Calculated properties

Compound & Symmetry & System & Theory & Remark & Result \\
\hline
ordered IrPSe$_{0.75}$S$_{0.25}$ & R3 & - & SCAN & - & energy of formation -0.76 eV/atom \\
Sn$_{5}$Se$_{7}$ & P$\bar{3}$m1 & - & r2SCAN+rVV10 & - & volume 26.2 Å³/atom \\
CuGaSiTe$_{4}$ & I$\bar{4}$ & in the unit cell of CuInSiTe$_{4}$ & r²SCAN & - & elastic constant C13 19.22 GPa; elastic constant C33 40.31 GPa; elastic constant C44 27.34 GPa; Poisson's ratio (Hill average) 0.191; longitudinal speed of sound in a polycrystal 3.151 km/s; transverse speed of sound in a polycrystal 1.947 km/s \\
Ba2MnZn2As2O2 & I4/mmm & spins ferromagnetic & WC & - & net moment 0.51 μB/atom \\
Ta$_{8}$Ru$_{3}$Cu & P4/mmm & - & MACE-MPA-0 (machine-learned potential) & without LO-TO splitting & top optical phonon 180 cm-1 \\
Sc$_{3}$VN$_{4}$ & P2/c & - & HSE & - & calculated band gap 0.00 eV \\
PtSSe & P3m1 & biaxially strained by +1.5% in the (0001) plane & r2SCAN+rVV10 & - & volume 20.0 Å³/atom \\
ordered Hg$_{0.5}$Zn$_{0.5}$Te & P6$_{3}$mc & - & GGA-PBEsol & - & volume 31.2 Å³/atom \\
TiVN$_{2}$ & C2/m & uniaxial [001] strain of +0.75% & r²SCAN & - & density of states within about 0.2 eV of the Fermi level 0.325 states/eV per atom; energy relative to the unstrained cell 0.595 meV/atom; uniaxial stress, positive in tension 3.078 GPa \\
LaAg$_{2}$Ga$_{2}$ & I4/mmm & - & PET-OMat-S (machine-learned potential) & - & volume 21.5 Å³/atom \\
TaW2Pt & Fm-3m & - & PET-OMat-S (machine-learned potential) & - & volume 16.6 Å³/atom \\
In$_{2}$AlPAs$_{2}$ & P3m1 & - & HSE & - & calculated smallest direct gap 1.202 eV; hole mass (harmonic mean over directions) 0.195 m_e \\
Zr2VSb & P4/mmm & - & PET-OMat-S (machine-learned potential) & - & volume 20.3 Å³/atom \\
TiFePb & P6$_{3}$/mmc & - & GGA-PBEsol & not the ground state; doubtful & net moment 0.34 μB/atom \\
Ti6PdSe2 & P-62m & - & N12 & - & energy of formation -0.66 eV/atom \\
Ru$_{3}$UB$_{2}$ & P6/mmm & - & GGA-PBEsol & - & lowest optical phonon at the zone centre (negative if imaginary) 25.61 cm⁻¹ \\